- orthorhombic Ba$_{2}$NbO$_{3}$N in Cmcm: DD-r2SCANH with spin-orbit coupling excess of the least direct gap over the band gap by DD-r2SCANH 0.00 eV
- ilmenite silver antimonate in R$\bar{3}$: DD-r2SCANH with spin-orbit coupling excess of the least direct gap over the band gap by DD-r2SCANH 0.02 eV
- cubic K$_{2}$LiInF$_{6}$ in Fm$\bar{3}$m: DD-r2SCANH with spin-orbit coupling excess of the least direct gap over the band gap by DD-r2SCANH 0.00 eV
- monoclinic Pt$_{3}$BrCl$_{5}$ in C2: DD-r2SCANH with spin-orbit coupling excess of the least direct gap over the band gap by DD-r2SCANH 0.13 eV
- Li3SbS4 in Pmn21: DD-r2SCANH with spin-orbit coupling excess of the least direct gap over the band gap by DD-r2SCANH 0.08 eV
- orthorhombic K$_{2}$PdO$_{2}$ in Immm: DD-r2SCANH with spin-orbit coupling excess of the least direct gap over the band gap by DD-r2SCANH 0.20 eV
- orthorhombic Rb$_{2}$Li$_{14}$Pb$_{3}$O$_{14}$ in Immm: DD-r2SCANH with spin-orbit coupling excess of the least direct gap over the band gap by DD-r2SCANH 0.30 eV
- ZrS3 in P21/m: DD-r2SCANH with spin-orbit coupling excess of the least direct gap over the band gap by DD-r2SCANH 0.03 eV
- rhombohedral magnesium cyanamide in R$\bar{3}$m: DD-r2SCANH excess of the least direct gap over the band gap by DD-r2SCANH 0.70 eV
- TlAlF6 in P4122: DD-r2SCANH with spin-orbit coupling excess of the least direct gap over the band gap by DD-r2SCANH 0.00 eV
- rhombohedral Na$_{2}$LiAlF$_{6}$ in R$\bar{3}$: DD-r2SCANH excess of the least direct gap over the band gap by DD-r2SCANH 0.00 eV
- Ag7ZrF15 in Cm: DD-r2SCANH with spin-orbit coupling excess of the least direct gap over the band gap by DD-r2SCANH 0.01 eV